DFT results

At the rev-vdW-DF2 level, Ge in place of one Si atom 4.2 Å below the Si-terminated TaSi2(10-12) surface shows a Ge height above the topmost atoms of the clean surface of -4.14 Å, an off-site displacement of Ge of 0.03 Å, a Ge–Si nearest-neighbour distance of 2.60 Å, a Ge–Ta nearest-neighbour distance of 2.61 Å, a net charge on germanium (Bader partitioning) of -0.47 e and a Δr_max (host atoms) of 0.04 Å.

At the B3LYP-D4/C-PCM level, SiH(OH)₂–NHSiH₃ in aqueous solution (before any attack on the bond shown by the dash) shows a Si–N(leaving group) distance of 1.708 Å.